{"formula": "Cu(CH4N2O)(H2O)2⁺ (aq)", "case": "distorted T-shaped, singlet, ligand bound by 1 carbonyl O; ligand, in any protonation state: urea", "xc": "ωB97M-V/SMD//B3LYP-D4 with no outer waters", "highest occupied molecular orbital (HOMO) energy [eV]": -8.879, "energy of the lowest unoccupied molecular orbital (which may be diffuse) [eV]": 0.475, "continuum solvation energy [kJ mol⁻¹]": -269.4, "dipole moment about the center of mass [D]": 5.22}
{"formula": "sinoite (disilicon dinitride oxide)", "case": "Bi substitutional on Si (BiSi), charge +1, atom: O with 1 Si at 1.66 Å and 1 Bi at 1.99 Å, 2.0 Å from the defect", "xc": "r2SCAN ΔSCF", "remark": "such values missed their lab check; less sure, as charge may have moved towards the hole", "O 1s binding energy shift with respect to the pristine bulk [eV]": 0.29, "final-state relaxation contribution to the O 1s BE shift from the perfect-lattice value [eV]": -1.28}